RuTi (Pm-3m), vacancy-mediated migration of Mg, on the Ru sublattice, in a pair with one Ru vacancy by DFT-r2SCAN (remark: this method missed its lab check; an upper bound) → diffusion activation energy at constant vacancy concentration 4.23 eV
clean Ru(0001), S atom (bonded to C, and to Ru of the surface) of intact adsorbed COS, adsorbed at an areal density of 0.99/nm² by r2SCAN ΔSCF on r2SCAN+rVV10 geometries (remark: its lab check passed, but had no case like this; at best metastable, as a reacted form is lower) → S 2p3/2 binding energy (referenced to the Fermi level, calibrated to one measured line) 163.63 eV
(0001)-oriented wurtzite Al0.67Sc0.33N between short-circuited titanium-terminated TiN(111) electrodes, 8 cation planes thick, ordered alloy with zigzag chains of the rarer cation, rock-salt TiN strained to fit the film, single domain, with Mg in place of all the outermost cations at its top interface, polarized toward the top interface by PBEsol on r2SCAN+rVV10 geometries (remark: not checked against measurements; the electrode is strained by up to 5.6%; an interface reacted) → change in conduction band offset at the top electrode relative to the stoichiometric interface -0.58 eV
m-HfO2, La–Cu complex (La_Hf–Cu_i), minimum-energy configuration at every charge state by DFT-HSE06 (remark: not checked against measurements) → Ω_rel for q = +2 with EF at the valence-band maximum 22.5 Å^3, relaxation volume in charge state +2 with the Fermi level at the conduction band minimum 22.6 Å^3, dΔE_f/dε for (001) in-plane biaxial strain (positive in tension), q = +2, εF = 0 at the VBM -381 meV/%, first derivative of the defect formation energy with respect to tensile strain, [100] uniaxial stress, q = +2, Fermi level pinned at the top of the valence band -154 meV/%
ScF3(100) at its fivefold site, ligand transfer F* + Ga(CH3)3 → CH3* + GaF(CH3)2, which hands CH3 to a top Sc atom (originally bonded to 5 F), simulation cell with a 1.62 nm² cross-section parallel to the surface by r2SCAN+rVV10 → ΔZPE of activation from the adsorbed state -0.05 eV, ZPVE correction to the saddle-point energy relative to isolated reactants -0.02 eV, ZPE correction to the adsorption energy before reaction 0.03 eV, ΔZPE of reaction (separated reactants → separated products) -0.04 eV
Ru2Al3 (I4/mmm), He interstitial migration by RPBE on rescaled r2SCAN geometries (remark: not checked against measurements; reaching this path from the most stable site may cost more) → migration barrier for 3D diffusion without ZPE correction 1.17 eV, 3D diffusion barrier with r2SCAN zero-point correction 1.15 eV
HfZrO4 (Pc), C–Sc complex (C_O–Sc_Hf), polar orthorhombic phase, Hf and Zr in alternate (001) planes, charge 0, spin 1/2, on the O site with 2 Hf and 1 Zr at a mean 2.11 Å, about C1 symmetry, nucleus: O with 2 Hf at 2.13 to 2.18 Å and 2 Zr at 2.16 to 2.28 Å, 4.39 Å from the atom with the most spin by DFT-HSE06 (remark: this charge is never the stable one) → ¹⁷O principal hyperfine coupling constant (smallest in magnitude) -6.09 MHz, ¹⁷O principal hyperfine coupling constant (middle by magnitude) -6.13 MHz, ¹⁷O principal hyperfine coupling constant (largest in magnitude) -15.4 MHz, core-polarization contribution to the ¹⁷O isotropic hyperfine coupling constant 2.44 MHz
gaseous GaCl(OiPr), name: chloro(isopropoxo)gallium by G0W0@ωB97X-D3(BJ)//ωB97X-D3(BJ) (remark: not checked against measurements) → IE of occupied level 1, numbered from the top with degenerate levels merged 8.6 eV, IE of occupied level 2, numbered from the top with degenerate levels merged 10.5 eV, IE of occupied level 3, numbered from the top with degenerate levels merged 10.9 eV, IE of occupied level 4, numbered from the top with degenerate levels merged 11.5 eV, IE of occupied level 5, numbered from the top with degenerate levels merged 11.6 eV, IE of occupied level 6, numbered from the top with degenerate levels merged 11.7 eV
gaseous TiCpF3, name: (cyclopentadienyl)trifluorotitanium by G0W0@ωB97X-D3(BJ)//ωB97X-D3(BJ) (remark: not checked against measurements) → IE of occupied level 7, numbered from the top with degenerate levels merged 15.0 eV, IE of occupied level 8, numbered from the top with degenerate levels merged 15.2 eV, IE of occupied level 9, numbered from the top with degenerate levels merged 15.4 eV, IE of occupied level 10, numbered from the top with degenerate levels merged 18.5 eV, IE of occupied level 11, numbered from the top with degenerate levels merged 19.0 eV, IE of occupied level 12, numbered from the top with degenerate levels merged 23.6 eV
TiN (Fm-3m), ordered alloy with Ta on 1 of 8 Ti sites, neutral Ti7TaN8 cell of symmetry Fm-3m, in tension along [100], other stresses relaxed by DFT-r2SCAN → true tensile stress σ at ε = 1% 5.40 GPa, true tensile stress σ at ε = 2.5% 12.6 GPa, true tensile stress σ at ε = 5% 21.9 GPa, true tensile stress σ at ε = 7.5% 28.6 GPa, true tensile stress σ at ε = 10% 32.5 GPa, true tensile stress σ at ε = 12.5% 33.8 GPa
bilayer of WSiGeN4 (N-Si-N-W-N-Ge-N from the bottom) on MoSi2N4 sliding from AbBcBbA BcCaCcB to AbBcBbA CaAbAaC stacking, stacking order: bottom → top, anions: uppercase, in-plane lattices: strained to match by rev-vdW-DF2 (remark: not checked against measurements) → in-plane lattice constant 2.930 Å, change in the electrostatic potential step (top vacuum minus bottom vacuum) -302.3 mV, out-of-plane 2D switchable polarisation (magnitude of ΔPz/2) 1.338 pC/m, peak interlayer shear stress (out of AbBcBbA CaAbAaC stacking) 488 MPa
Rh(OH)2Cl + H2O → Rh(OH)3 + HCl TS (protolysis, gas phase), singlet pathway by ωB97X-D3(BJ) → imaginary frequency magnitude 495 1/cm, total Hirshfeld charge of the reactant 1 fragment 0.01 e
ZnS (F-43m), substitutional Mg on the Zn site at the S-core 30° Shockley partial, Burgers vector 1/6⟨112⟩, line along ⟨110⟩, glide plane (111), core structure: glide set, unreconstructed, one defect per 15.2 Å of line by HSE06 on r2SCAN geometries (remark: not checked against measurements) → ground-state charge of the core-segregated defect with EF at the middle of the band gap 0.00 e, lowest-formation-energy charge state in the bulk crystal, EF at midgap 0.00 e, ε(+2/0) − E_VBM,bulk at the core 1.45 eV
amorphous SiO2 surface carrying 4.1 × 10¹⁴ OH/cm², band of the symmetric Si-O stretch of OH bonded to Si (one mode per cell) at the reacting site after the step O-H* + SiMe3Cl → O-SiMe3* + HCl, cell covering 1.5 square nanometres by rev-vdW-DF2 (remark: such values missed their lab check in r2SCAN+rVV10; one small patch, and a learned potential made the glass; the product may have lower forms) → harmonic normal-mode frequency 880 1/cm
a-La2O3/a-HfO2 interface with a nearby oxygen vacancy, z = 1.2 Å into a-La2O3 (z = 0 at interface 1), bonding neighbors: 1 Hf, 3 La by DFT-HSE06 (remark: one site in one model; this method missed its lab check) → effective electron correlation energy, U_eff, of the defect in charge state 0 0.71 eV, effective electron correlation energy, U_eff, of the defect in charge state -1 0.23 eV
a single Os adatom on Fe(100) by r2SCAN+rVV10 (remark: this method missed its lab check on barriers) → lowest hopping diffusion barrier 1.385 eV, adatom–substrate atom exchange barrier 0.898 eV
gas-phase abstraction Co(acac)2 + NH₂ → Co(CH₃C(O)CHC(CH₂)O)(acac) + NH₃, acac: acetylacetonate by ωB97X-D3(BJ) → reaction entropy ΔSr (298 K, 1 bar) 1.5 J/(mol K), ΔZPVE from reactants to products 5.2 kJ mol⁻¹
amorphous In-Ga-Zn-O (In:Ga:Zn = 5:1:6), Zn atom (bonded to 6 O at 2.01 to 2.44 Å), defect-free, melt-quenched sample 7 by HSE06 on r2SCAN geometries (remark: such values missed their lab check; a learned potential made the glass) → ⁶⁷Zn quadrupole coupling constant (C_Q) -22.0 MHz
thermal ALD of Ni on Ni(111) from Ni(EtCp)2, then chd, doses: 10 Pa for 2 s then 100 Pa for 10 s, with 5 s purges, chd: 1,3-cyclohexadiene by a mean-field microkinetic model on rev-vdW-DF2 (worse than guessing on published processes) (remark: this model missed its lab check; the model has no sink for the precursor's carbon, so any that stays limits growth; rests on which adsorbates are assumed to crowd each other; the precursor may go on decomposing, so the real window may end far lower; the film may be impure) → minimum temperature of the ALD window, scanned from 50 to 400 °C 50 °C
interstitial hydrogen near the interface between amorphous SiO2 and monolayer MoS2, 0.4 Å into monolayer MoS2 from interface 1, bonded to 1 O in charge state +1 and to 1 S in charge state -1 by HISS (remark: one site in one model; its depth differs with its charge; the same calculation in HSE06 missed its lab check) → ε(+1/0) − E_VBM (monolayer MoS2) 1.56 eV
Mo(110), with half a layer of O in threefold hollows (2×1), band of the umbrella of CH3 bonded to N (mixed with the antisymmetric deformation of CH3 bonded to N; 2 modes per cell) at the reacting site after the step SiMe3(NMe2) → SiMe3* + NMe2*, 1.1 nm² cell by DFT-PBEsol (remark: such values missed their lab check in r2SCAN+rVV10; the product may have lower forms) → harmonic band position averaged over modes with intensities as weights 1326 1/cm
V_O defect in the interface region of SiO2 on Si(110), at a depth of 4.3 Å in amorphous SiO2 from interface 1, 2-fold coordinated by Si by DFT-r2SCAN (remark: one site in one model; shallow levels aren't counted) → Fermi-level-independent charge state within the band gap of Si 0.00 e
bare RuAl(110), C atom (bonded to 3 H and Si; one of 3 alike) of intact adsorbed SiMe3(OH), coverage 1.00 per nm² by PBEsol ΔSCF on r2SCAN+rVV10 geometries (remark: not checked against measurements; the hole is probably overscreened in this small cell; a charge-transfer final state, so the main line may lie higher) → core-level C 1s binding-energy shift (relative to C bonded to 3 H and Si in gaseous SiMe3(OH), after adding the adsorbate-free surface's work function) 0.10 eV
bare C54-TiSi2(001), C atom (bonded to H, 2 C and Ru; one of 3 alike) of intact adsorbed RuCp2, coverage 0.64 per nm² by r2SCAN ΔSCF on r2SCAN+rVV10 geometries (remark: not checked against measurements; the thin slab distorts; the surface is metastable, as it has a lower form; partly dissociated, with a bond stretched by over 18%; a bond of the surface opens) → C 1s core-level shift relative to C bonded to H, 2 C and Ru in gas-phase RuCp2 (adsorbate-free surface's work function added) -2.12 eV, initial-state part of the C 1s shift (relative to C bonded to H, 2 C and Ru in gaseous RuCp2, after adding the adsorbate-free surface's work function) 0.06 eV, final-state (screening) part of the C 1s shift (relative to C bonded to H, 2 C and Ru in gaseous RuCp2, after adding the adsorbate-free surface's work function) -2.18 eV
bare W(110), S atom (bonded to 4 W of the surface) of reacted SOCl2 (split into S (on W), O (on W) and 2 × Cl (on W)), coverage 0.88 per nm² by PBEsol ΔSCF on r2SCAN+rVV10 geometries (remark: not checked against measurements; other products may be lower) → ΔBE(S 2p3/2) vs. S bonded to O and 2 Cl in SOCl2(g) (adsorbate-free surface work function added) -7.15 eV
CH2CNH(ads) → CH2CN(ads) + H(ads) on Al-terminated NiAl(100) by rev-vdW-DF2 → length of the breaking N-H bond in the transition state 1.61 Å, ν‡ (magnitude of the imaginary frequency, fixed slab) 1086 1/cm, total net Bader charge of the adsorbed species in the TS geometry -2.22 e, E_ZPE(TS) − E_ZPE(IS) -0.20 eV
fluorinated anatase TiO2(001), with 4.7 terminal F per nm², after replacing 2.3 O per nm² by 2 F each, reaction O(surface) + F2(g) → 2 F(surface) + 1/2 O2(g), 1.28 nm² cell by rev-vdW-DF2//r2SCAN+rVV10 (remark: not checked against measurements; a rebuilt layer, which a real surface needn't reach) → average ΔE of reaction over the coverage range from zero to the present coverage -4.24 eV
a-In-Ga-O (cation ratio In:Ga = 2:1), O atom (of a hydroxyl; neighbours Ga at 2.09 Å (which has 6 O), In at 2.14 Å (4 O), In at 2.26 Å (6 O); H at 0.990 Å; 0.99 Å from the defect) at two interstitial H from a split H2 (charge 0; as one H on metal and a hydroxyl; the metals nearest to either H are In at 1.8 Å, Ga at 2.6 Å, In at 2.7 Å, In at 2.7 Å and In at 2.8 Å) by DFT-r2SCAN (remark: not checked against measurements; a learned potential made the glass; with the core hole its sign may differ) → O 1s binding energy shift without final-state effects, relative to the O average in the defect-free film 1.23 eV, initial-state contribution to the O 1s binding energy shift, referenced to the same atom with no defect present 1.35 eV
NbAl3 (I4/mmm), vacancy-mediated migration of Cu, at an Al lattice site with a paired Al vacancy, rich limits bounded by the pure elements or by spontaneously forming vacancies, no competing compounds included by RPBE on r2SCAN geometries (remark: the same calculation in r2SCAN missed its lab check; diffusion in real samples may be far faster) → Ea for diffusion, equilibrium cv, Nb-rich 3.04 eV, Ea for diffusion, equilibrium cv, Al-rich 3.60 eV
pristine GaP(110) surface, etch step *GaBr + HBr(g) → *GaBr-Br + H (on 1 P), where Br is shared with Ga (HBr splitting its H-Br bond; once the site has reacted with 1 HBr), simulation cell with a 1.25 nm² cross-section parallel to the surface by ωB97M-V//r2SCAN+rVV10 (remark: not checked against measurements; a barrierless path may exist; a higher saddle may lie on the way; the product is barely a minimum; the saddle covers only a later part of the step; the saddle covers only part of the step) → Eb,rev 0.01 eV
otherwise H-covered Si(001)-2×1 with rebonded SB steps, reaction GeH3Cl(g) → GeH3* + Cl* (dissociative adsorption) at two neighbouring rebonded atoms at a step's foot (bare Si and bare Si), 4.73 nm² cell by HSE06-D3(BJ)//r2SCAN+rVV10 (remark: r2SCAN+rVV10 missed its lab check on barriers; a lower path may exist) → barrier height referenced to the adsorbed state 0.11 eV, apparent activation energy (TS relative to the separated reactants) -0.50 eV, energy barrier of the reverse step 2.59 eV, ΔE‡_overall, largest rise from any state to a subsequent one 0.11 eV
luzonite Ga3AlAs4 (P-43m), In on Al's site, an ordered alloy, with the pure elements as reservoirs by r2SCAN with HSE06 band edges (remark: not checked against measurements) → formation energy for EF in the middle of the band gap 0.64 eV, favored charge state for the Fermi level at the gap center 0.00 e